Calculated properties

Pd7InSi2 in I4/mmm, #139, compare: mixture | LDA against the same mixture relaxed again | formation energy with respect to competing phases (LDA) 8 meV/atom
L21 ScNi2Al, compare: mixture | LDA against the same mixture relaxed again | formation energy with respect to competing phases (LDA) -10 meV/atom